Calculated properties

Task: estimate the transition-state theory on ωB97M(2)//PBE0-D3(BJ) result for the gas-phase reaction GeEt2 → GeHEt + C2H4 (remark: not checked against measurements; the saddle lies below the separated products).
Answer: base-10 logarithm of the high-pressure limiting rate constant (in s⁻¹) at 200 °C 4.5, base-10 logarithm of the high-pressure limiting rate constant (in s⁻¹) at 300 °C 6.0 and base-10 logarithm of the high-pressure limiting rate constant (in s⁻¹) at 400 °C 7.1

Task: estimate the rev-vdW-DF2 result for CH3C(CH2)CH3(a) → CH3C(CH)CH3(a) + H(a) on the Ir(111) facet (remark: this method missed its lab check).
Answer: activation energy from the adsorbed reactant 0.25 eV and energy of the activated complex relative to the reactant in the gas phase -1.05 eV